Simulation summary

La3ScIr8 (R3m) / r2SCAN / plasma frequency ωp 2.23 eV / Fermi velocity vF (rms) 3.06 ×10⁵ m/s / ρλ 32.1 ×10⁻¹⁶ Ω m² / smallest principal plasma frequency 2.18 eV / maximum plasma energy ħω_p 2.26 eV / product of bulk resistivity and mean free path (ρ0λ) along the optimal axis 31.7 ×10⁻¹⁶ Ω m²
Mg3Al13 (Amm2, #38) / r2SCAN / plasma frequency ωp 8.59 eV / Fermi velocity vF (rms) 11.5 ×10⁵ m/s / ρλ 8.24 ×10⁻¹⁶ Ω m² / smallest principal plasma frequency 8.48 eV / maximum plasma energy ħω_p 8.65 eV / product of bulk resistivity and mean free path (ρ0λ) along the optimal axis 8.10 ×10⁻¹⁶ Ω m²
Sc2CuSb (Amm2, #38) / r2SCAN / plasma frequency ωp 3.04 eV / Fermi velocity vF (rms) 3.30 ×10⁵ m/s / ρλ 18.5 ×10⁻¹⁶ Ω m² / smallest principal plasma frequency 2.51 eV / maximum plasma energy ħω_p 3.34 eV / product of bulk resistivity and mean free path (ρ0λ) along the optimal axis 15.6 ×10⁻¹⁶ Ω m²
SrBi5 (Cmmm, #65) / r2SCAN+rVV10 / plasma frequency ωp 5.11 eV / Fermi velocity vF (rms) 8.11 ×10⁵ m/s / ρλ 16.6 ×10⁻¹⁶ Ω m² / smallest principal plasma frequency 4.88 eV / maximum plasma energy ħω_p 5.51 eV / product of bulk resistivity and mean free path (ρ0λ) along the optimal axis 15.1 ×10⁻¹⁶ Ω m²
V5CrFe2 (I4/mmm, #139) / r2SCAN / plasma frequency ωp 4.58 eV / Fermi velocity vF (rms) 4.57 ×10⁵ m/s / ρλ 11.3 ×10⁻¹⁶ Ω m² / smallest principal plasma frequency 4.37 eV / maximum plasma energy ħω_p 4.68 eV / product of bulk resistivity and mean free path (ρ0λ) along the optimal axis 10.8 ×10⁻¹⁶ Ω m²
Sc2SbTe (R3m, #160) / r2SCAN+rVV10 / plasma frequency ωp 2.80 eV / Fermi velocity vF (rms) 3.12 ×10⁵ m/s / ρλ 20.9 ×10⁻¹⁶ Ω m² / smallest principal plasma frequency 1.72 eV / maximum plasma energy ħω_p 3.21 eV / product of bulk resistivity and mean free path (ρ0λ) along the optimal axis 16.4 ×10⁻¹⁶ Ω m²
Ca2PdZn3 (R-3m) / r2SCAN / plasma frequency ωp 5.76 eV / Fermi velocity vF (rms) 6.59 ×10⁵ m/s / ρλ 11.1 ×10⁻¹⁶ Ω m² / smallest principal plasma frequency 5.55 eV / maximum plasma energy ħω_p 5.87 eV / product of bulk resistivity and mean free path (ρ0λ) along the optimal axis 10.8 ×10⁻¹⁶ Ω m²
Mg7Zn (I4/mmm, #139) / r2SCAN / plasma frequency ωp 7.75 eV / Fermi velocity vF (rms) 11.3 ×10⁵ m/s / ρλ 9.51 ×10⁻¹⁶ Ω m² / smallest principal plasma frequency 7.67 eV / maximum plasma energy ħω_p 7.89 eV / product of bulk resistivity and mean free path (ρ0λ) along the optimal axis 9.35 ×10⁻¹⁶ Ω m²